Calculated properties

zinc blende AlP, In_Al center, neutral charge state, defect density 1×10²⁰ cm⁻³; r2SCAN + T-matrix and Boltzmann transport (remark: this method missed its lab check); reduction of the lattice thermal conductivity at 300 K: 55 %; added thermal resistivity at 300 K: 12 m K/kW
InAs, Si_In center, q = +1, defect density 1×10²⁰ cm⁻³, without phonon-carrier scattering; PBEsol (partly with r2SCAN force constants) + T-matrix and Boltzmann transport (remark: the same calculation in r2SCAN missed its lab check on dopants that give free carriers; the defect's scattering is probably a little low; the host's gap nearly or wholly closes in this functional); reduction of the lattice thermal conductivity at 300 K: 28 %; added thermal resistivity at 300 K: 19 m K/kW
4H-SiC [P63mc], B on Si's site, 4H polytype, hexagonal (h) Si site, charge -1, no free-carrier scattering, 1e20 defects/cm³, averaged over directions; PBEsol (partly with r2SCAN force constants) + T-matrix and Boltzmann transport (remark: the same calculation in r2SCAN missed its lab check on dopants that give free carriers; the defect's scattering is probably a little low); reduction of the lattice thermal conductivity at 300 K: 16 %; added thermal resistivity at 300 K: 0.45 m K/kW
ZnInGaO4 [R3m], vacancy on the O sublattice, orientationally averaged, ordered configuration, Ga1In3-coordinated O site, defect charge +2, 1×10²⁰ defects per cm³, scattering by free carriers not included; HSE06 (partly with r2SCAN force constants) + T-matrix and Boltzmann transport (remark: the same calculation in r2SCAN missed its lab check on dopants that give free carriers; the defect's scattering is probably a little low; the real, disordered material conducts heat much less well; probably a little high, from the phonon mesh; a lower structure may have been missed; this charge state may not be the stable one); reduction of the lattice thermal conductivity at 300 K: 16 %; added thermal resistivity at 300 K: 7.3 m K/kW
sapphire (Al2O3), C_O center, q = +4, C relaxed into a vacancy–C_i-like complex, phonon–electron scattering omitted, n_def = 1 × 10^20 cm^-3, directional avg.; r2SCAN + T-matrix and Boltzmann transport (remark: this method missed its lab check on dopants that give free carriers; the defect's scattering is probably a little low); reduction of the lattice thermal conductivity at 300 K: 35 %; added thermal resistivity at 300 K: 14 m K/kW
Ge, Ga_Ge center, q = -1, defect density 1×10²⁰ cm⁻³, without phonon-carrier scattering; r2SCAN + T-matrix and Boltzmann transport (remark: this method missed its lab check on dopants that give free carriers); reduction of the lattice thermal conductivity at 300 K: 5.7 %; added thermal resistivity at 300 K: 0.99 m K/kW
β-Si3N4, P_N center, P_N at Wyckoff position 6h, q = 0, relaxed off-center, defect concentration 1 × 10²⁰ cm⁻³, orientational average; r2SCAN + T-matrix and Boltzmann transport (remark: this method missed its lab check; may not be converged in the phonon mesh; this method makes the pure crystal's conductivity far too high; a defect's relative effect may be much too large); reduction of the lattice thermal conductivity at 300 K: 49 %
zinc-blende InP [F-43m], Ta on In's site, neutral, 2 unpaired electrons, 1e20 defects/cm³; HSE06 (partly with r2SCAN force constants) + T-matrix and Boltzmann transport (remark: the same calculation in r2SCAN missed its lab check; leaves out scattering by the defect's spin or reorientation; from a small supercell, whose images affect the defect strongly); reduction of the lattice thermal conductivity at 300 K: 37 %; added thermal resistivity at 300 K: 8.3 m K/kW
AlN, Ba_Al center, q = -1, defect density 1×10²⁰ cm⁻³, without phonon-carrier scattering, orientational average; r2SCAN + T-matrix and Boltzmann transport (remark: this method missed its lab check on dopants that give free carriers; the defect's scattering is probably a little low); reduction of the lattice thermal conductivity at 300 K: 71 %; added thermal resistivity at 300 K: 7.1 m K/kW
diamond (C), Mo_i center, neutral charge state, defect density 1×10²⁰ cm⁻³; r2SCAN + T-matrix and Boltzmann transport (remark: this method missed its lab check); reduction of the lattice thermal conductivity at 300 K: 83 %; added thermal resistivity at 300 K: 2.1 m K/kW
GaAs, C_Ga center, neutral charge state, 1 unpaired electron, defect concentration 1 × 10²⁰ cm⁻³; r2SCAN + T-matrix and Boltzmann transport (remark: this method missed its lab check; leaves out scattering by the defect's spin or reorientation; the change in the bonds probably reaches beyond the atoms calculated); reduction of the lattice thermal conductivity at 300 K: 39 %; added thermal resistivity at 300 K: 15 m K/kW
diamond cubic Si [Fd-3m], Er on Si's site, charge -1, Er relaxed off the site, no free-carrier scattering, 1e20 defects/cm³; PBEsol (partly with r2SCAN force constants) + T-matrix and Boltzmann transport (remark: the same calculation in r2SCAN missed its lab check on dopants that give free carriers; from a small supercell, whose images affect the defect strongly; rough, as it relaxed to another structure than r2SCAN's; that move may be an artifact of one k-point; rough, as its distortion may be an artifact of one k-point); reduction of the lattice thermal conductivity at 300 K: 77 %; added thermal resistivity at 300 K: 25 m K/kW
cassiterite (SnO2), Al_Sn center, q = -1, defect density 1×10²⁰ cm⁻³, without phonon-carrier scattering, orientational average; HSE06 (partly with r2SCAN force constants) + T-matrix and Boltzmann transport (remark: the same calculation in r2SCAN missed its lab check on dopants that give free carriers; the defect's scattering is probably a little low); reduction of the lattice thermal conductivity at 300 K: 17 %; added thermal resistivity at 300 K: 4.4 m K/kW
zinc-blende BP [F-43m], W on B's site, charge -1, no free-carrier scattering, 1e20 defects/cm³; HSE06 (partly with r2SCAN force constants) + T-matrix and Boltzmann transport (remark: the same calculation in r2SCAN missed its lab check on dopants that give free carriers; from a small supercell, whose images affect the defect strongly); reduction of the lattice thermal conductivity at 300 K: 78 %; added thermal resistivity at 300 K: 6.6 m K/kW
monoclinic Ga2O3, Zr_Ga center, octahedral Ga site, +1 charge state, free-carrier scattering neglected, defect concentration 1×10²⁰ cm⁻³, directionally averaged; PBEsol (partly with r2SCAN force constants) + T-matrix and Boltzmann transport (remark: the same calculation in r2SCAN missed its lab check on dopants that give free carriers; the defect's scattering is probably a little low; probably a little high, from the phonon mesh); reduction of the lattice thermal conductivity at 300 K: 14 %; added thermal resistivity at 300 K: 9.9 m K/kW
monoclinic HfO2 [P21/c], C_O center, O_3c site, defect charge +4, C relaxed to an interstitial-like position next to the vacated site, n_def = 1×10²⁰ cm⁻³, without scattering by free carriers, averaged over x, y and z; r2SCAN + T-matrix and Boltzmann transport (remark: this method missed its lab check on dopants that give free carriers; the defect's scattering is probably a little low; the host's anharmonic force constants fit less well than usual); reduction of the lattice thermal conductivity at 300 K: 31 %; added thermal resistivity at 300 K: 34 m K/kW
zinc blende Ge0.5Si0.5, P_Ge center, modeled as ordered, q = +1 defects at 1E20/cm³, no phonon scattering by electrons or holes; HSE06 (partly with r2SCAN force constants) + T-matrix and Boltzmann transport (remark: the same calculation in r2SCAN missed its lab check on dopants that give free carriers; the real, disordered material conducts heat much less well); reduction of the lattice thermal conductivity at 300 K: 30 %; added thermal resistivity at 300 K: 3.2 m K/kW
MgO, Cr_Mg center, charge state +1, 3 unpaired electrons, free-carrier scattering neglected, defect concentration 1 × 10²⁰ cm⁻³; PBEsol (partly with r2SCAN force constants) + T-matrix and Boltzmann transport (remark: the same calculation in r2SCAN missed its lab check on dopants that give free carriers; the defect's scattering is probably a little low; leaves out scattering by the defect's spin or reorientation); reduction of the lattice thermal conductivity at 300 K: 10 %; added thermal resistivity at 300 K: 2.1 m K/kW
GaN, Mo_Ga center, isotropic average, defect density 1e20 cm-3, +1 charge state, 2 unpaired spins, electron-phonon scattering not included; r2SCAN + T-matrix and Boltzmann transport (remark: this method missed its lab check on dopants that give free carriers; the defect's scattering is probably a little low; leaves out scattering by the defect's spin or reorientation); reduction of the lattice thermal conductivity at 300 K: 41 %; added thermal resistivity at 300 K: 2.9 m K/kW
zinc-blende ZnSe [F-43m], Sn on Zn's site, charge +2, no free-carrier scattering, 1e20 defects/cm³; PBEsol (partly with r2SCAN force constants) + T-matrix and Boltzmann transport (remark: the same calculation in r2SCAN missed its lab check on dopants that give free carriers; the defect's scattering is probably a little low; the change in the bonds probably reaches beyond the atoms calculated); reduction of the lattice thermal conductivity at 300 K: 18 %; added thermal resistivity at 300 K: 12 m K/kW
zinc-blende AlAs [F-43m], interstitial Si, charge +2, no free-carrier scattering, 1e20 defects/cm³; PBEsol (partly with r2SCAN force constants) + T-matrix and Boltzmann transport (remark: the same calculation in r2SCAN missed its lab check on dopants that give free carriers; the defect's scattering is probably a little low); reduction of the lattice thermal conductivity at 300 K: 61 %; added thermal resistivity at 300 K: 22 m K/kW
zinc blende BAs, P_B center, q = +2, defect density 1×10²⁰ cm⁻³, without phonon-carrier scattering; HSE06 (partly with r2SCAN force constants) + T-matrix and Boltzmann transport (remark: the same calculation in r2SCAN missed its lab check on dopants that give free carriers; from a small supercell, whose images affect the defect strongly); reduction of the lattice thermal conductivity at 300 K: 81 %; added thermal resistivity at 300 K: 2.6 m K/kW